Computed values

lithium aluminium hydride [Pnc2]
functional: hybrid DFT (HSE06)
calculated minimum direct band gap: 5.35 eV

SrZnO [C2/m]
functional: DFT (r2SCAN)
magnetization M: 0.00 Bohr magnetons per atom

Fe2Co2B [Cmcm]
functional: DFT (r2SCAN)
mean atomic volume: 10.2 Å^3/atom

BiCoO6SbSr [Ama2]
functional: r2SCAN+U
density: 6.24 g cm⁻³
energy above the convex hull of competing phases: 130 meV/atom

Fe4N [I4/mmm]
functional: DFT-PBEsol
calculated E_g: 0.00 eV

sodium cadmium bismuth arsenide NaCd4BiAs4 [P2/m]
functional: r2SCAN+rVV10
bulk modulus: 52 GPa

PrPtSn [F-43m]
functional: DFT (r2SCAN)
enthalpy of formation: -1.01 eV/atom

hafnium tungsten nitride Hf3WN6 [Pmn21]
functional: DFT (r2SCAN)
mean atomic volume: 10.6 Å^3/atom

Ti2SnO5 [C2/m]
functional: r2SCAN+rVV10
mean atomic volume: 12.6 Å^3/atom

Mn2SnSiO6 [Pm]
functional: r2SCAN+U+rVV10
enthalpy of formation: -2.31 eV/atom

Sn3BN5 [Pbam]
functional: DFT (r2SCAN)
calculated E_g: 2.04 eV

Gd-Co compound GdCo [R-3m]
functional: DFT (r2SCAN)
remark: the magnetic order is undecided
maximum local magnetic moment: 7.33 μ_B
magnetic polarization J: 0.00 T
absolute spin polarisation at the Fermi level: 0.00 %
energy of the lowest non-ferromagnetic order relative to the ferromagnetic state: -47 meV per magnetic atom

titanium chromium cobalt silicide Ti3CrCo4Si4 [Pm]
functional: DFT (r2SCAN)
calculated E_g: 0.00 eV

N12NaNi2SrTi8 [C2/m]
functional: DFT (r2SCAN)
remark: the magnetic order is undecided
magnetization M: 0.06 Bohr magnetons per atom

lanthanum iridium arsenide LaIrAs [I41md]
functional: revTPSS
calculated E_g: 0.00 eV
measured: band gap 0 eV (a metal, no gap)

Mg11V5O16 [Pm]
functional: r2SCAN+U
bulk modulus: 172 GPa

Co-Ru compound CoRu3 [P-3m1]
functional: PBEsol+DMFT at 600 K with a fixed double counting
magnetic-ion character at the poorer band edge in DMFT, set to 0 if gapless or if a wide band determines the gap: 0.00 %

scandium titanium nitride Sc5Ti10N18 [C2/m]
functional: DFT (r2SCAN)
mean atomic volume: 10.8 Å^3/atom

yttrium zirconium cobalt antimonide Y3Zr3CoSb2 [P-62m]
functional: DFT-PBEsol
mean atomic volume: 23.3 Å^3/atom

yttrium tin selenide Y2SnSe4 [Cmc21]
functional: hybrid DFT (HSE06)
calculated minimum direct band gap: 2.03 eV
calculated SOC-corrected band gap: 1.66 eV

Bi2SiS5 [P-1]
functional: r2SCAN+rVV10
calculated minimum direct band gap: 2.04 eV

hafnium titanium nitride HfTi2N4 [C2/m]
functional: DFT (r2SCAN)
enthalpy of formation: -1.75 eV/atom

Fe7Ti4O18 [P3]
functional: r2SCAN+U
bulk modulus: 169 GPa

palladium aluminum germanide Pd4Al3Ge [R3]
functional: DFT (r2SCAN)
density: 8.25 g cm⁻³
energy above the convex hull of competing phases: 24 meV/atom
atomization energy per atom: 4.66 eV/atom
total density of states (TDOS) at E_F: 0.20 per eV per atom